Calculated properties

With DD-PBE0 on HSE06 geometries, we obtain for Co on In's site in bixbyite In2O3 [Ia-3] (charge +1, spin 1/2, on the In site with 6 O at a mean 2.18 Å, about S6 symmetry, nucleus: O with 4 In at 2.12 to 2.24 Å, 4.06 Å from the atom with the most spin, mean of 6 alike) an isotropic ¹⁷O hyperfine constant A_iso of -1.18 MHz, an anisotropic ¹⁷O hyperfine coupling constant b (A∥ = a + 2b) of -0.51 MHz, an e²qQ/h for ¹⁷O of -1.37 MHz and a spin density integrated over the atom's Voronoi cell of 0.001 electrons.

Calculations on Hf on Cu's site in Cu [Fm-3m] with r2SCAN yield a ΔV_rel, 216-site supercell of 11.1 Å3, a nearest defect atom–Cu distance of 2.62 angstrom and a Bader net charge of the hafnium atom forming the defect of 1.55 e.

With ωB97M-V//ωB97X-D3(BJ), we obtain for gaseous Zr(OtBu)4 (name: tetrakis(tert-butoxo)zirconium) (remark: not checked against measurements; the ion is at best metastable) an adiabatic electron affinity (EA_a) of -0.41 eV and a vertical detachment energy of the anion of 1.27 eV.

Calculations on iron substituting for copper (Fe_Cu) in CuAl2 [I4/mcm, tetragonal] (rich limits set by the pure elements or spontaneous vacancies, ignoring other compounds) with RPBE on r2SCAN geometries (remark: not checked against measurements) yield a dissolution energy of Fe from bulk Fe (Cu-rich) of -0.14 eV and a dissolution energy of Fe from bulk Fe (Al-rich) of -0.60 eV.